PBEsol gives polar orthorhombic (Pca21) HfO2 with Ce on 6.25% of the cation sites ((111) film at -3% biaxial strain, one quasi-random Hf30Ce2O64 cell, uniform polarization reversal through the tetragonal structure) (remark: the same calculation in r2SCAN+rVV10 missed its lab check; real films switch at far lower fields) an intrinsic coercive field from the path's steepest slope (forward) of 11.6 MV/cm and an intrinsic coercive field from the path's steepest slope (backward) of 9.7 MV/cm.
HSE06 ΔSCF on r2SCAN+rVV10 geometries gives a surface O atom (bonded to H and Ga, and to Ta of the adsorbate; 0.3 Å below the adsorbate-free surface's top heavy atom) beside the adsorbed product of the step O-TaCl4* + H2O → O-TaCl3(OH)* + HCl (earlier: TaCl5 binds at O-H and loses Cl as HCl) on amorphous InGaZnO$_4$ bearing 6.9 OH groups per square nanometer (coverage 0.86 per nm²) (remark: its lab check passed, but had no case like this; one small patch, and a learned potential made the glass; the surface is metastable, as it has a lower form; the product may have lower forms) a core-level O 1s binding energy (from the vacuum level of the adsorbate-free surface, calibrated to one measured line) of 537.72 eV and a core-level O 1s binding-energy shift (relative to the substrate's own line) of 3.18 eV.
RPBE on rescaled PBEsol geometries gives the Cd impurity on the (111) surface of Ni (space group Fm$\bar{3}$m, No. 225) (unreconstructed, with the B step (close-packed, with a triangular microfacet), on the vicinal (332) surface with terraces 11.3 Å wide, one Cd per 7.3 Å of step, relative to Cd in place of a top-layer Ni atom in the terrace's middle) (remark: not checked against measurements) a site energy (in place of a step-edge Ni atom) of -0.33 eV, a site energy (in place of a top-layer Ni atom at the step's foot) of 0.99 eV, a site energy (attached to the step as an adatom, with the extra Ni atom at the bulk's energy) of -0.30 eV and a site energy (as an adatom on the terrace, with the extra Ni atom at the bulk's energy) of 0.03 eV.
r²SCAN predicts that an O vacancy with added 2 H near the interface of amorphous HfO2 on amorphous InGaZn4O7 (0.6 Å into the amorphous InGaZn4O7 from interface 1) (remark: one site in one model; the passivant doesn't stay bonded at the defect; this method missed its lab check) has a O-H bond length (charge state +4) of 0.971 Å, a harmonic O-H stretch wavenumber (charge state +4) of 3634 cm-1, an anharmonic O-H stretch wavenumber (charge state +4) of 3431 cm-1, a harmonic O-D stretch wavenumber (charge state +4) of 2646 cm-1 and an anharmonic O-D stretch wavenumber (charge state +4) of 2538 cm-1.
rev-vdW-DF2//r2SCAN+rVV10 gives the reaction O-H* + RuCpEt(CO)2 → O-Ru(C5H5)(CO)2* + C2H6 (RuCpEt(CO)2 = dicarbonyl(cyclopentadienyl)(ethyl)ruthenium) on amorphous Al$_2$O$_3$ surface bearing 7.2 OH groups per nm² (1.11 nm² cell) (remark: r2SCAN+rVV10 missed its lab check on barriers; includes a surface proton's move; one patch of a glass that a learned potential made; the saddle may be that of another motion; the slab has a lower form) an activation barrier (from the adsorbed state) of 1.70 eV.
rev-vdW-DF2 gives the band of the rock of CH3 bonded to C (mixed with the wag of CH2 bonded to C and Si; one mode per cell) at the reacting site after the step O-H* + Si(nPr)(OMe)3 → O-Si(nPr)(OMe)2* + MeOH on hydroxylated (101) face of α-cristobalite SiO$_2$ with 4.9 OH nm⁻² present as single silanols (1.6 nm² cell) (remark: not checked against measurements; the product may have lower forms) an infrared intensity (per cell, field normal to the surface) of 0.6 km/mol.
r2SCAN+rVV10 predicts that perovskite-phase SrTiO$_3$ with Ba occupying 3 of the Sr sites in 4 formula units (lowest arrangement found, (111) film at +2% biaxial strain, space group Pm) (remark: not checked against measurements; for one orientation of the dopants) has a largest displacement of O from its ideal site of 0.05 Å.
rev-vdW-DF2//r2SCAN+rVV10 predicts that the etch step *W + *O → WO(g) (the W is an adatom, and takes O from the terrace) on W(110) with its terrace covered by 0.9 O per nm² (1.13 nm² cell) (remark: not checked against measurements) has a reaction energy (to the adsorbed products, before desorption) of 0.77 eV and a reaction energy (to the adsorbed product in its lowest form found) of 0.50 eV.